Simulation summary

Compound; System; Method; Remark; Harmonic vibrational frequency of the O-H stretch [cm⁻¹]; Length of the O–H bond [angstrom]; Bader charge on H [e]
H at an interstitial site in amorphous Ga-Zn oxide (Ga:Zn = 1:2 at. ratio); charge +1, H bonded to an O whose Zn neighbours lie at 1.93 and 2.00 Å, next O at 2.01 Å from the H; r2SCAN meta-GGA; "a learned potential made the glass; this method's wavenumbers just missed their lab check"; 3630; 0.970; 0.60
H at an interstitial site in low-density amorphous InGaZnO4, ρ = 5.24 g cm⁻³; charge +1, hydroxyl O bonded to In at 2.14 and 2.16 Å and Zn at 2.26 Å, next O at 1.83 Å from H; r2SCAN meta-GGA; "a learned potential made the glass; this method's wavenumbers just missed their lab check"; 3378; 0.984; 0.62
H interstitial in amorphous In-Ga-Zn-O (In:Ga:Zn = 2:1:3); charge -1, hydroxyl O bonded to Zn at 2.01 and 2.12 Å and In at 2.34 Å, next O at 2.32 Å from H; r2SCAN meta-GGA; "a learned potential made the glass; this method's wavenumbers just missed their lab check"; 3636; 0.972; 0.58
H at an interstitial site in amorphous In-Zn oxide (In:Zn = 1:3 at. ratio); charge +1, hydroxyl O bonded to Zn at 1.95 and 2.11 Å and In at 2.19 Å, next O at 1.45 Å from H; r2SCAN meta-GGA; "a learned potential made the glass; this method's wavenumbers just missed their lab check"; 2305; 1.039; 0.63
H at an interstitial site in amorphous In-Ga oxide (In:Ga = 3:1 at. ratio); charge +1, H bonded to an O whose In neighbours lie at 2.19 and 2.21 Å, next O at 2.05 Å from the H; r2SCAN meta-GGA; "a learned potential made the glass; this method's wavenumbers just missed their lab check"; 3621; 0.972; 0.58
H at an interstitial site in amorphous Ga-Zn oxide (Ga:Zn = 2:1 at. ratio); q = -1, hydroxyl, r(O–Ga) = 1.91 Å, r(O–Zn) = 1.98 Å, r(H···O) = 2.1 Å for the next-nearest O; r2SCAN meta-GGA; "a learned potential made the glass; this method's wavenumbers just missed their lab check"; 3720; 0.966; 0.57
interstitial H in amorphous In-Ga-Zn oxide (In:Ga:Zn = 3:2:1); charge -1, as a hydroxyl whose O is bonded to Ga at 2.04 Å, In at 2.23 Å, In at 2.32 Å, with the next O 2.55 Å from H; r2SCAN meta-GGA; "a learned potential made the glass; this method's wavenumbers just missed their lab check"; 3689; 0.969; 0.57
H interstitial in amorphous In-Ga-Zn-O (In:Ga:Zn = 1:3:2); charge state -1, hydroxyl group, bonds O–Zn 1.98 Å, O–Ga 2.08 Å, O–In 2.21 Å, nearest H···O contact 1.47 Å; r2SCAN meta-GGA; "a learned potential made the glass; this method's wavenumbers just missed their lab check"; 2725; 1.016; 0.64
interstitial H in amorphous In-Ga-Zn oxide (In:Ga:Zn = 2:1:1); charge +1, as a hydroxyl whose O is bonded to In at 2.18 Å, In at 2.28 Å, In at 2.38 Å, with the next O 2.0 Å from H; r2SCAN meta-GGA; "a learned potential made the glass; this method's wavenumbers just missed their lab check"; 3518; 0.977; 0.59
H interstitial in amorphous In-Ga-Sn-O (In:Ga:Sn = 4:1:1); charge -1, H bonded to an O whose In neighbours lie at 2.15 and 2.16 Å, next O at 1.75 Å from the H; r2SCAN meta-GGA; "a learned potential made the glass; this method's wavenumbers just missed their lab check"; 3414; 0.979; 0.60
interstitial H in amorphous In-Ga oxide (In:Ga = 1:2); charge +1, as a hydroxyl whose O is bonded to Ga at 1.87 Å, Ga at 1.96 Å, with the next O 2.17 Å from H; r2SCAN meta-GGA; "a learned potential made the glass; this method's wavenumbers just missed their lab check"; 3568; 0.976; 0.64
H at an interstitial site in amorphous In-Zn oxide (In:Zn = 1:5 at. ratio); in charge state +1, bonded as H–O(Zn)3 with O–Zn distances 1.99, 2.15, 2.18 Å, next O 1.73 Å from H; r2SCAN meta-GGA; "a learned potential made the glass; this method's wavenumbers just missed their lab check"; 3116; 0.997; 0.60